First-principles data

Zr2Cu contact to AlGaAs2(110) by r2SCAN meta-GGA -> interface energy -0.61 J/m²
Nb3Pb contact to CdZnTe2(001) by r2SCAN meta-GGA -> interface energy 0.50 J/m²
La4Rh3 contact to AlGaAs2(001) by r2SCAN meta-GGA -> interface energy -0.91 J/m²
TiB2 contact to Si(110) by r2SCAN meta-GGA -> interface energy 1.91 J/m²